DFT results

TiSi on Si(110), with segregated Cl; r2SCAN with HSE06 band edges (remark: this method failed its lab check); electron injection barrier 0.24 eV; hole injection barrier 0.88 eV
MoSi2/ZnS(110) metal-semiconductor junction; r2SCAN with HSE06 band edges (remark: this method failed a lab check: a barrier's change between two contacts on one III–V crystal; this method failed a lab check: a barrier's change between two nitrides or other such compounds on Si or Ge); electron injection barrier 1.53 eV; hole injection barrier 1.83 eV
Nb5N6(0001) on BaAgP(0001); r2SCAN+rVV10 with HSE06 band edges (remark: this method failed a lab check: a barrier's change between two metals on one substrate); electron injection barrier 0.40 eV; hole injection barrier 0.33 eV
Ta2Ni/AlN(000-1) metal-semiconductor junction; r2SCAN with HSE06 band edges (remark: this method failed its lab check); electron injection barrier 2.37 eV; hole injection barrier 3.24 eV
V3Sn/CdZnTe2(110) metal-semiconductor junction; r2SCAN with HSE06 band edges (remark: this method failed its lab check); electron injection barrier 0.63 eV; hole injection barrier 0.85 eV
V3Sn/AlN(10-10) metal-semiconductor junction; r2SCAN with HSE06 band edges (remark: this method failed its lab check); electron injection barrier 2.13 eV; hole injection barrier 3.48 eV
substitutional S on the N site at the Pt(001)/GaN(0001) interface, 1.42×10¹⁴ per cm²; DFT-r2SCAN (remark: the cell has a built-in field; a lone dopant may differ; an idealized interface; this method failed its lab check on Si and Ge); n-type SBH 1.37 eV; valence-band Schottky barrier 0.98 eV
TiIr3/AlN(0001) metal-semiconductor junction; r2SCAN with HSE06 band edges (remark: this method failed its lab check); electron injection barrier 3.35 eV; hole injection barrier 2.26 eV